Calculated properties

Compound; Space group; System; Method; Enthalpy relative to the fcc structure [meV/atom]
Kr; P63/mmc; at 8 GPa; rVV10; -0.17
Xe; R-3m; at 4 GPa; r²SCAN+D3(BJ); -0.11